First-principles data

| compound | case | functional | remark | effective correlation energy U (charge -2) [eV] | effective correlation energy U (charge -3) [eV] |
|---|---|---|---|---|---|
| Si vacancy near the SiO2/SiC (4H) interface on the polar faces, structure model 4 | 4H-SiC(000-1)/SiO2, C face, interface 2, 6.4 Å inside the SiC, site coordination 4 C | HISS | one site in one model; the same calculation in HSE06 missed its lab check | 0.38 | 0.49 |